First-principles data

F7 Pb1 Sb1 [P-1] / r2SCAN and r2SCAN+rVV10 / high-frequency dielectric constant ε∞ 2.65 / ionic dielectric constant ε_ion 16.5 / index of refraction 1.63 / birefringence 0.023 / normal-incidence reflectance below the band gap 0.057 / electronic polarizability volume 10.3 Å³ per formula unit
Lu2 O5 Ti1 [Cmcm] / HSE06 / high-frequency dielectric constant ε∞ 3.84 / index of refraction 1.96 / birefringence 0.061 / normal-incidence reflectance below the band gap 0.105 / electronic polarizability volume 12.9 Å³ per formula unit
Co1 O6 Sr2 W1 [P-1] / r2SCAN+U and HSE06 / high-frequency dielectric constant ε∞ 4.37 / ionic dielectric constant ε_ion 17.4 / index of refraction 2.09 / birefringence 0.009 / normal-incidence reflectance below the band gap 0.124 / electronic polarizability volume 15.8 Å³ per formula unit
Co1 F6 Zn1 [R-3] / r2SCAN+U and HSE06 / high-frequency dielectric constant ε∞ 3.07 / ionic dielectric constant ε_ion 3.42 / index of refraction 1.75 / birefringence 0.032 / normal-incidence reflectance below the band gap 0.075 / electronic polarizability volume 8.76 Å³ per formula unit
LiMnP3O9 [P212121] / r2SCAN+U and HSE06 / high-frequency dielectric constant ε∞ 2.60 / ionic dielectric constant ε_ion 4.30 / index of refraction 1.61 / birefringence 0.011 / normal-incidence reflectance below the band gap 0.055 / electronic polarizability volume 13.4 Å³ per formula unit
HfP2Se6 [R3] / HSE06 / high-frequency dielectric constant ε∞ 6.74 / index of refraction 2.60 / birefringence 0.515 / normal-incidence reflectance below the band gap 0.197 / electronic polarizability volume 37.9 Å³ per formula unit
In1 O4 Ru1 [P2/c] / HSE06 / high-frequency dielectric constant ε∞ 6.63 / index of refraction 2.58 / birefringence 0.263 / normal-incidence reflectance below the band gap 0.194 / electronic polarizability volume 10.9 Å³ per formula unit
O2 Si1 [C2/m] / HSE06 / high-frequency dielectric constant ε∞ 1.85 / index of refraction 1.36 / birefringence 0.018 / normal-incidence reflectance below the band gap 0.023 / electronic polarizability volume 2.98 Å³ per formula unit [measured: O2 Si1 (amorphous): electronic permittivity 2.13, refractive index 1.46 (glass); O2 Si1 (quartz, P3121): size of the birefringence 0.00906 (single crystal, at 632.8 nm)]
Cu1 O6 Y3 [P-1] / r2SCAN / high-frequency dielectric constant ε∞ 5.21 / ionic dielectric constant ε_ion 10.8 / index of refraction 2.28 / birefringence 0.477 / normal-incidence reflectance below the band gap 0.153 / electronic polarizability volume 17.9 Å³ per formula unit
InTeS [P21/c] / r2SCAN and r2SCAN+rVV10 (remark: has imaginary modes) / high-frequency dielectric constant ε∞ 11.0 / index of refraction 3.32 / birefringence 0.487 / normal-incidence reflectance below the band gap 0.288 / electronic polarizability volume 15.2 Å³ per formula unit / max. polar LO freq. 304 cm^-1
Ag1 O4 V1 Zn1 [I-4] / r2SCAN / high-frequency dielectric constant ε∞ 3.90 / ionic dielectric constant ε_ion 4.12 / index of refraction 1.97 / birefringence 0.095 / normal-incidence reflectance below the band gap 0.107 / electronic polarizability volume 12.5 Å³ per formula unit
B2O3-I / r2SCAN / high-frequency dielectric constant ε∞ 2.69 / ionic dielectric constant ε_ion 2.18 / index of refraction 1.64 / birefringence 0.018 / normal-incidence reflectance below the band gap 0.059 / electronic polarizability volume 3.94 Å³ per formula unit [measured: refractive index 1.648 (hexagonal, at 589 nm, only one index listed), size of the birefringence 0.033 (hexagonal)]
Ba1 O12 Sr2 Y6 [P-6] / HSE06 / high-frequency dielectric constant ε∞ 3.73 / index of refraction 1.93 / birefringence 0.022 / normal-incidence reflectance below the band gap 0.101 / electronic polarizability volume 35.8 Å³ per formula unit
Cd1 Ge1 In2 N4 [I-42m] / r2SCAN / high-frequency dielectric constant ε∞ 7.73 / ionic dielectric constant ε_ion 5.43 / index of refraction 2.78 / birefringence 0.057 / normal-incidence reflectance below the band gap 0.222 / electronic polarizability volume 18.9 Å³ per formula unit
As1 O4 Ru1 [I41md] / HSE06 / high-frequency dielectric constant ε∞ 7.29 / index of refraction 2.70 / birefringence 0.242 / normal-incidence reflectance below the band gap 0.211 / electronic polarizability volume 9.80 Å³ per formula unit
Mg3 Se1 Te2 [Cc] / HSE06 / high-frequency dielectric constant ε∞ 4.78 / index of refraction 2.19 / birefringence 0.006 / normal-incidence reflectance below the band gap 0.139 / electronic polarizability volume 24.5 Å³ per formula unit
MgHg2Se3 [Imm2] / r2SCAN and r2SCAN+rVV10 / high-frequency dielectric constant ε∞ 8.19 / ionic dielectric constant ε_ion 7.64 / index of refraction 2.86 / birefringence 0.143 / normal-incidence reflectance below the band gap 0.233 / electronic polarizability volume 28.2 Å³ per formula unit
Th2N2Te [I4/mmm] / r2SCAN / high-frequency dielectric constant ε∞ 8.49 / ionic dielectric constant ε_ion 23.5 / index of refraction 2.91 / birefringence 0.217 / normal-incidence reflectance below the band gap 0.239 / electronic polarizability volume 18.9 Å³ per formula unit
Bi1 S2 [C2/m] / HSE06 / high-frequency dielectric constant ε∞ 8.45 / index of refraction 2.91 / birefringence 0.624 / normal-incidence reflectance below the band gap 0.238 / electronic polarizability volume 13.6 Å³ per formula unit
Bi2 Ca1 O4 [C2/c] / HSE06 / high-frequency dielectric constant ε∞ 4.29 / index of refraction 2.07 / birefringence 0.153 / normal-incidence reflectance below the band gap 0.121 / electronic polarizability volume 15.4 Å³ per formula unit
O4 Sc2 Sr1 [Cmcm] / r2SCAN / high-frequency dielectric constant ε∞ 4.20 / ionic dielectric constant ε_ion 16.6 / index of refraction 2.05 / birefringence 0.045 / normal-incidence reflectance below the band gap 0.119 / electronic polarizability volume 10.8 Å³ per formula unit
In2 Mg1 Se2 Te2 [C2] / r2SCAN and r2SCAN+rVV10 / high-frequency dielectric constant ε∞ 6.80 / ionic dielectric constant ε_ion 2.98 / index of refraction 2.61 / birefringence 0.113 / normal-incidence reflectance below the band gap 0.199 / electronic polarizability volume 35.0 Å³ per formula unit
α-HIO3 / HSE06 / high-frequency dielectric constant ε∞ 3.85 / index of refraction 1.96 / birefringence 0.158 / normal-incidence reflectance below the band gap 0.105 / electronic polarizability volume 6.95 Å³ per formula unit [measured: refractive index 1.98 (α, at 633 nm), size of the birefringence 0.1371 (α, single crystal, at 1064 nm)]
Ba3Sn2O7 [Cmmm] / HSE06 / high-frequency dielectric constant ε∞ 3.95 / index of refraction 1.99 / birefringence 0.047 / normal-incidence reflectance below the band gap 0.109 / electronic polarizability volume 21.8 Å³ per formula unit
Ga1 Ni2 Sb1 Zr2 [I-42d] / r2SCAN / high-frequency dielectric constant ε∞ 19.8 / ionic dielectric constant ε_ion 5.50 / index of refraction 4.45 / birefringence 0.008 / normal-incidence reflectance below the band gap 0.401 / electronic polarizability volume 22.2 Å³ per formula unit
MnTiF6 [Fm-3m] / HSE06 / high-frequency dielectric constant ε∞ 2.23 / index of refraction 1.49 / birefringence 0.000 / normal-incidence reflectance below the band gap 0.039 / electronic polarizability volume 8.74 Å³ per formula unit
Ca1 Cu1 S2 Sc1 Se1 [Cmcm] / HSE06 / high-frequency dielectric constant ε∞ 6.58 / index of refraction 2.56 / birefringence 0.253 / normal-incidence reflectance below the band gap 0.193 / electronic polarizability volume 18.8 Å³ per formula unit
Mg10Si3O14F4 [Pnnm] / r2SCAN / high-frequency dielectric constant ε∞ 2.67 / ionic dielectric constant ε_ion 5.25 / index of refraction 1.63 / birefringence 0.009 / normal-incidence reflectance below the band gap 0.058 / electronic polarizability volume 25.8 Å³ per formula unit
Ba1 Bi1 Cl1 O2 [Cmcm] / r2SCAN / high-frequency dielectric constant ε∞ 3.86 / ionic dielectric constant ε_ion 8.29 / index of refraction 1.97 / birefringence 0.168 / normal-incidence reflectance below the band gap 0.106 / electronic polarizability volume 12.9 Å³ per formula unit
Na2HPO3·5H2O [Pmn21] / r2SCAN and r2SCAN+rVV10 / high-frequency dielectric constant ε∞ 2.14 / ionic dielectric constant ε_ion 2.27 / index of refraction 1.46 / birefringence 0.017 / normal-incidence reflectance below the band gap 0.035 / electronic polarizability volume 13.3 Å³ per formula unit [measured: refractive index 1.443 (at 589 nm, 298 K)]
CuAu-ordered GaAlAs2 [P-4m2] / r2SCAN / high-frequency dielectric constant ε∞ 9.73 / ionic dielectric constant ε_ion 2.01 / index of refraction 3.12 / birefringence 0.002 / normal-incidence reflectance below the band gap 0.265 / electronic polarizability volume 16.2 Å³ per formula unit
O9 Sc2 Ti4 [Cc] / HSE06 / high-frequency dielectric constant ε∞ 4.99 / index of refraction 2.23 / birefringence 0.050 / normal-incidence reflectance below the band gap 0.146 / electronic polarizability volume 22.8 Å³ per formula unit